DFT results

formula & case & theory & remark & energy with respect to surface-adsorbed B [eV] \\
\hline
interstitial B in the subsurface of Al-terminated NiAl(100) & 1.5 B atoms/nm², lowest-energy site within 2.15 Å below the surface & r2SCAN+rVV10 on rescaled rev-vdW-DF2 geometries & the same calculation in rev-vdW-DF2 missed its lab check on pure metals; a host atom moved far off its site; metastable, as a structure with a displaced host atom lies lower & 2.26 \\